Calculations on a free-standing (112) slab of tetragonal (P42/nmc) HfO2 with 8 cation layers (top and bottom surfaces each with 1 HF added per 36 Å², Miller indices of the 3.6 × 3.6 × 5.2 Å cell) with PBEsol on r2SCAN+rVV10 geometries (remark: not checked against measurements; it may have no barrier to the lower form; sensitive to the arrangement of H; only metastable) yield a magnitude of the difference between its faces' vacuum levels of 0.00 eV.
With HSE06 (partly with r2SCAN force constants) + T-matrix and Boltzmann transport, we obtain for Au on the Ga site in ZnInGaO4 [R3m, no. 160] (direction-averaged, ordered cell, neutral charge state, n_def = 1×10^20 cm^-3) (remark: the same calculation in r2SCAN missed its lab check; the real, disordered material conducts heat much less well; probably a little high, from the phonon mesh) a reduction of the lattice thermal conductivity at 300 K of 30 % and an added thermal resistivity at 300 K of 17 m K/kW.
Calculations on L10 CuAu with r2SCAN (remark: not checked against measurements; the lattice has imaginary phonons at 295 K in one or more functionals) yield a share of the Fermi surface area (open sheets) of 100 %.
With r2SCAN, we obtain for Pca21-phase HfO2 doped with 6.25% Gd and 3.12% Si (cation-site basis) and containing 1.56% compensating O vacancies (O-site basis) (unstressed, disorder represented by a single Hf29Gd2SiO63 quasirandom cell) (remark: not checked against measurements) a Hill bulk modulus of 202 GPa and a Hill shear modulus of 98 GPa.
With ωB97M-V//PBE0-D3(BJ), we obtain for the gas-phase reaction Zr(OiPr)4 + HF → ZrF(OiPr)3 + iPrOH (remark: not checked against measurements) a reaction enthalpy at 298 K of -48.2 kJ/mol, a Gibbs energy of reaction at 298 K and 1 bar of -56 kJ/mol, a Gibbs energy of reaction at 500 K and 1 bar of -65 kJ/mol and a Gibbs energy of reaction at 700 K and 1 bar of -73 kJ/mol.
Calculations on a vacancy in hcp Co [P63/mmc, no. 194] with PBEsol (remark: the same calculation in RPBE missed its lab check) yield a lowest principal value of the elastic dipole (positive if it expands the crystal) of -5.1 eV, a middle principal value of the elastic dipole (positive if it expands the crystal) of -5.1 eV and a highest principal value of the elastic dipole (positive if it expands the crystal) of -4.3 eV.
With ωB97X-D3(BJ), we obtain for gaseous NbBr3⁻ (quartet, anion of: niobium tribromide) a zero-point energy of 0.054 eV.
With HSE06, we obtain for a Mn interstitial in corundum (Al2O3) (chemical potentials referenced to the elemental phases) (remark: a lower state may be missing; a hybrid suits this metal reservoir poorly; not checked against measurements) a formation energy with Fermi level at valence band top (charge -2) of 24.16 eV.
Calculations on V on Al's site in wurtzite AlN [P63mc] (neutral, 2 unpaired electrons, 1e20 defects/cm³) with r2SCAN + T-matrix and Boltzmann transport (remark: this method missed its lab check; leaves out scattering by the defect's spin or reorientation) yield a mean phonon-defect scattering rate (2 THz) of 0.36 ns⁻¹, a mean phonon-defect scattering rate (3 THz) of 2.9 ns⁻¹, a mean phonon-defect scattering rate (4 THz) of 31 ns⁻¹, a mean phonon-defect scattering rate (6 THz) of 140 ns⁻¹, a mean phonon-defect scattering rate (8 THz) of 66 ns⁻¹ and a mean phonon-defect scattering rate (12 THz) of 49 ns⁻¹.
Calculations on the chromium–iridium neutral-atom pair in isolation (Φ = V/V_C, with V_C the bare-nucleus Coulomb repulsion, lowest electronic state found) with scalar-relativistic r2SCAN (remark: not checked against measurements; lacks spin-orbit coupling, which matters here) yield a screening function (1.6 Å apart) of 0.000123, a screening function (1.8 Å apart) of -0.000102 and a screening function (2 Å apart) of -0.000170.
With rev-vdW-DF2//r2SCAN+rVV10, we obtain for the reaction PH2* + H* → PH* + H2(g) (elimination from an adsorbed fragment; the group's H leaves with the other site's H, and its P atom bonds to that site) at two neighbouring atoms of a step's edge (Si-PH2 and Si-H) on otherwise H-covered Si(001)-2×1 with unrebonded SB steps (4.73 nm² cell) (remark: not checked against measurements) an activation barrier of 2.16 eV and a reverse barrier (from the adsorbed products) of 1.19 eV.
With HSE06, we obtain for a H interstitial in MgO (ground-state configuration along the migration path) (remark: a rival form or path lies close; not checked against measurements) a lowest principal value of the elastic dipole (positive if it expands the crystal) (charge +1, Fermi level at the valence band top) of 1.4 eV, a middle principal value of the elastic dipole (positive if it expands the crystal) (charge +1, Fermi level at the valence band top) of 6.8 eV and a highest principal value of the elastic dipole (positive if it expands the crystal) (charge +1, Fermi level at the valence band top) of 6.8 eV.
With ωB97M-V//ωB97X-D3(BJ), we obtain for the gas-phase dissociative electron attachment e⁻ + SnMe3(NH2) → SnMe2(NH2)⁻ + CH3 (remark: not checked against measurements) a thermochemical threshold energy at 0 K of 1.24 eV.
Calculations on the aqueous oxidation of the Si-H bond of Si(GeH3)(SiH3)(OH)-H (a cluster model of SiGe) by peracetic acid (3 further explicit waters, etchant at 1 mol/L, multistep oxidation) with ωB97M-V/C-PCM//B3LYP-D4 (remark: this method missed its lab check; the change with temperature is unreliable) yield a log10 of the Eyring rate per bond in s⁻¹ (80 °C, 1 mol/L of etchant) of -5.2.
Calculations on the arsenic–iodine neutral-atom pair in isolation (lowest-lying state found, unrestricted orbitals) with scalar-relativistic r2SCAN yield a net number of unpaired spins (0.3 Å apart) of 2, a net number of unpaired spins (0.45 Å apart) of 2, a net number of unpaired spins (0.5 Å apart) of 4, a net number of unpaired spins (0.6 Å apart) of 4, a net number of unpaired spins (0.7 Å apart) of 2 and a net number of unpaired spins (0.8 Å apart) of 2.
Calculations on the etch step *ReBr2 + *Br → ReBr3(g) (the Re is an adatom, and takes Br from the terrace) on (0001) surface of rhenium carrying 3.8 Br per nm² on the terrace (1.05 nm² slab cell) with rev-vdW-DF2//r2SCAN+rVV10 (remark: not checked against measurements; other bonds change too) yield a reaction energy (to the adsorbed products, before desorption) of 0.85 eV.
With LDA, we obtain for wz-Al0.75Sc0.25N with Ge and compensating vacancies on 12.5% and 4.17% of the cation lattice sites, respectively (stress-free, Al28Sc12Ge6N48 SQS supercell, one configuration, monodomain) (remark: not checked against measurements) an elastic constant C11 of 299 GPa, an elastic constant C12 of 139 GPa, an elastic constant C13 of 113 GPa, an elastic constant C33 of 224 GPa and an elastic constant C44 of 91 GPa.
With r2SCAN with semicore states, we obtain for an O atom (bonded to 1 In, 1 Ga and 1 Zn at 1.81 to 2.10 Å) in non-crystalline In–Ga–Zn oxide with [In]:[Ga]:[Zn] = 4:2:3 (quenched, defect-free, sample ID 1) (remark: such values missed their lab check; a learned potential made the glass) a quadrupole coupling C_Q of ¹⁷O of 6.65 MHz.
Calculations on Lu5Au2Te2 [Cmce, no. 64] (relaxed using the r2SCAN functional, b the shortest axis and a the longest) with LAK (remark: without dispersion, so weakly bound layers or chains may lie too far apart) yield a product ρλ of resistivity and mean free path (constant mean free path, along a) of 82.6 ×10⁻¹⁶ Ω m², a product ρλ of resistivity and mean free path (constant mean free path, along b) of 32.4 ×10⁻¹⁶ Ω m², a product ρλ of resistivity and mean free path (constant mean free path, along c) of 25.5 ×10⁻¹⁶ Ω m² and a product ρλ of resistivity and mean free path (constant mean free path, from the conductivity's mean over directions) of 36.5 ×10⁻¹⁶ Ω m².
With r2SCAN-D4//PBE0-D3(BJ), we obtain for the gas-phase reaction Si(NEtMe)4 → Si(NEtMe)3 + NEtMe (remark: not checked against measurements) a bond dissociation enthalpy at 298 K of 372.5 kJ/mol.
With RPBE-D3//r2SCAN+rVV10, we obtain for SiH(NMe2)3 adsorbed on bare Si0.5Ge0.5(100), with buckled dimers (p(2×2)) (not dissociated, surface concentration 0.82E14 cm-2) (remark: the same calculation in r2SCAN+rVV10 missed its lab check; one random arrangement of the alloy) an adsorption energy (negative if bound) of -1.19 eV.
With PBEsol, we obtain for C substituting for Re in an off-center position in Re2Al [I4/mmm, no. 139] (remark: not checked against measurements) a formation energy relative to that of C's most stable site (extreme Re-rich limit, where a native defect costs no energy) of 1.71 eV, a formation energy relative to that of C's most stable site (extreme Al-rich limit, where a native defect costs no energy) of 0.79 eV and a formation energy relative to that of C's most stable site (chemical potentials midway between their two extremes) of 1.25 eV.
Calculations on *SiBr3N(CH3)2 → *SiBr2N(CH3)2 + *Br on t-MoSi2(112) (tetragonal phase, Si-terminated) with RPBE//rev-vdW-DF2 yield an energy of the transition state relative to the gas-phase reactant of 1.08 eV.
With PBE0-D3(BJ)//ωB97X-D3(BJ), we obtain for the gas-phase oxidative addition Pt(CH3)2(cod) + SiH2Cl2 → PtH(SiHCl2)(CH3)2(cod) (cod: 1,5-cyclooctadiene) (remark: the same calculation in ωB97M-V missed its lab check on transition metals' reaction enthalpies) a reaction enthalpy at 298 K of -22.1 kJ/mol.
With HSE06 (relaxed in HSE06), we obtain for oxygen interstitial (O_i) in a-In-Ga-Zn-O with In:Ga:Zn = 1:3:6 (mean of the values at the individual sites) (remark: a learned potential made the glass; not checked against measurements, and a related check on crystals missed) an effective correlation energy U of -0.88 eV.
With PBEsol on rescaled r2SCAN geometries, we obtain for a freestanding 0.88 nm (111) film of Rh [Fm-3m, no. 225] (d = 4 ML, current parallel to [1-21], T = 300 K) (remark: not checked against measurements) a ballistic conductance per width of 21.0 G₀/nm, a ballistic conductance per cross-sectional area of 1.86 ×10¹⁵ S/m², a ratio to the bulk's ballistic conductance per area of 0.803 and a ratio to the bulk's conductivity (at the same constant relaxation time) of 0.704.
Calculations on the Σ3 (110) twist grain boundary in rock-salt ZrN with r2SCAN (remark: not checked against measurements) yield a grain boundary energy of 2.279 J/m² and an excess volume per area of 0.91 Å.
Calculations on a Zn atom (bonded to 4 O; 2.48 Å from the defect) at interstitial H (charge -1; as a hydroxyl; nearest metals Zn at 2.5 Å, Zn at 2.6 Å, Ga at 2.9 Å, In at 3.4 Å and Ga at 3.5 Å) in non-crystalline In–Ga–Zn oxide with [In]:[Ga]:[Zn] = 1:1:2 with r2SCAN (remark: such values missed their lab check; a learned potential made the glass; metals trap two of the electrons, and in HSE06 such forms are almost never as stable as charge +1) yield a quadrupole coupling C_Q of ⁶⁷Zn of 23.3 MHz and a field-gradient asymmetry η of 0.22.
Calculations on the gas-phase dissociative ionization e⁻ + SbPhCl2 → SbPhCl⁺ + Cl + 2 e⁻ with ωB97M-V//ωB97X-D3(BJ) (remark: not checked against measurements) yield a thermochemical threshold energy at 0 K of 10.81 eV.
Calculations on the bimolecular gas-phase abstraction step OH + Al(CH3)2Cl → H2O + Al(CH2)(CH3)Cl with PBE0-D3(BJ)//ωB97X-D3(BJ) (remark: the same calculation in ωB97M-V missed its lab check on activation energies; the saddle lies below the separated products) yield an activation enthalpy at 298 K (from separated reactants, doublet path) of -113.9 kJ/mol.
Calculations on Al(dmap)(CH3) adsorbed on Ni(111) (dmap: 1-dimethylamino-2-propoxide) with rev-vdW-DF2 yield a Al-N bond length within the adsorbate of 2.14 Å and a longest C-N bond length within the adsorbate of 1.49 Å.
With r2SCAN, we obtain for the 60° perfect dislocation in BAs [F-43m, no. 216] (Burgers vector 1/2⟨110⟩, line along ⟨110⟩, glide plane (111), core structure: glide set, with a 5/7 ring and a single period, dipole array with cores 17 Å apart) (remark: not checked against measurements; the cell has little or no gap, so it may not be converged) a smallest bond angle (at the B core) of 97 degrees and a largest bond angle (at the B core) of 141 degrees.